First-principles data

SrPtAs (space group Fdd2) | DFT-r2SCAN | DOS near E<sub>F</sub> (about ±0.4 eV) 0.393 states/eV per atom
TiIrAg2 (space group P4/mmm) | DFT-HSE06 | DOS near E<sub>F</sub> (about ±0.2 eV) 0.234 states/eV per atom | spin polarization around the Fermi energy 52.50 % | maximum site-projected spin moment 0.952 μB
CuGaGe<sub>2</sub>O<sub>6</sub> (space group R3) | DFT-PBEsol | bulk modulus B 177 GPa
Ag2SnSb (space group R3m) | DFT-PBEsol | DOS near E<sub>F</sub> (about ±0.2 eV) 0.399 states/eV per atom | mean Fermi velocity ⟨v<sub>F</sub>⟩ 8.712 10⁵ m/s | Drude plasma energy ħω_p averaged over directions 6.171 eV | intraband plasma frequency ω<sub>p</sub> (E ∥ ab) 5.758 eV | unscreened plasma frequency along c 6.923 eV | direction-averaged ρλ 12.48 10⁻¹⁶ Ω m²
TiAuZnAl (space group F-43m) | DFT-HSE06 | calculated bandgap 0.00 eV
TaWZr<sub>2</sub>C<sub>4</sub> (space group Pmm2) | rev-vdW-DF2 | ΔE<sub>f</sub> -0.17 eV per atom
BaHfV<sub>2</sub>O<sub>8</sub> (space group P-3m1), (10-10)-plane biaxial strain: +2% | DFT (LDA) | calculated bandgap 3.02 eV
TiNi3 (space group Pm-3m), on the lattice of TiRh3 | DFT-r2SCAN | mean distance to the closest neighbouring atom 2.702 Å | average Ni-site bond length (12 nearest neighbors) 2.702 Å